Calculated properties

| formula | symmetry | system | functional | remark | formation energy [eV] |
|---|---|---|---|---|---|
| titanium iron nitride Ti₅FeN₆ | No. 12 | neutral nitrogen vacancy defect (site 2 of 2), 36-atom cell, from the pure elements | HSE06 | not the ground state; doubtful: it includes the strain energy of another functional's geometry | 2.30 |
| strontium calcium titanium oxide SrCaTi₂O₆ | No. 121 | neutral titanium vacancy defect, 40-atom cell, from the pure elements | SevenNet-0 (machine-learned potential) | - | 14.23 |
| intermetallic Ti₃Ir₂Ga₃ | No. 189 | neutral titanium-on-gallium antisite, 24-atom cell, from the pure elements | r2SCAN+SOC | doubtful: it includes the strain energy of another functional's geometry | 0.95 |
| intermetallic Y₂Cu₃Zn₄Al | No. 115 | neutral aluminum self-interstitial, 40-atom cell, from the pure elements | PET-OMat-S (machine-learned potential) | - | 0.50 |